Simulation summary

CrGe (space group P213) | r2SCAN | cell volume per atom 13.9 A^3/atom
Mg2STe (space group R3m) | mBEEF | formation energy from the elements -1.26 eV/atom
Sb4S5Te (space group C2/m) | HSE06 | cell volume per atom 34.6 A^3/atom
CrNi4 (space group I4/m) | HSE06 | cell volume per atom 10.4 A^3/atom